DFT results

With r²SCAN on r²SCAN+rVV10 geometries, we obtain for a surface Si atom (bonded to 3 Co and 3 Si, and to C of the adsorbate; level with the adsorbate-free surface's top heavy atom) beside reacted CF3 (split into CF2 (on Co and Si) and F (on Si)) on clean Si-Co-Si trilayer-terminated CoSi<sub>2</sub>(111) (coverage 0.91 per nm²) (remark: other products may be lower) a ground-state partial charge on Si from Bader analysis of 0.99 e and a Bader charge of Si with the core hole (hole charge included) of 0.01 e.